Q: What does r²SCAN+rVV10 give for the etch step (*O)3SiF + HF(g) → (*O)2SiF2 + *OH (HF breaking the Si-O back bond) on α-quartz SiO2(10-10) with 7.6 vicinal silanols per nm² (1.31 nm² cell)?
A: The ZPE correction to the activation energy from the adsorbed state is -0.07 eV, the zero-point energy correction to the TS energy with respect to the isolated reactants is 0.02 eV, the ZPE correction to the reactant adsorption energy is 0.09 eV and the ZPE(product) − ZPE(separated reactants) is 0.10 eV.

Q: What does r²SCAN+rVV10 give for the etch step (*Ge)2(*SiH)GeH + HF(g) + HF(g) → (*Ge)2(*SiH)GeF + HF(g) + H2(g) (HF replacing H, with a second HF as the proton's relay) on H-terminated Si0.5Ge0.5(100)-(2×1) surface with one H per dimer atom (1.22 nm² cell) (remark: one random arrangement of the alloy; the relay never takes the proton)?
A: The zero-point correction to the activation barrier from the adsorbed state is -0.11 eV and the ZPE correction to the transition-state energy (vs. separated reactants) is 0.02 eV.